Calculated properties

Compound; Symmetry; Case; Method; Result
hexagonal AlGa3B4N4P4; #187; biaxial ε∥ = +1%, (0001) plane; PET-OMat-S+D3(BJ) (machine-learned potential); volume 14.8 Å³ per atom
trigonal WSnTe4 (tungsten tin telluride); #156; -; rVV10; density of states within about 0.2 eV of the Fermi level 0.700 states/eV per atom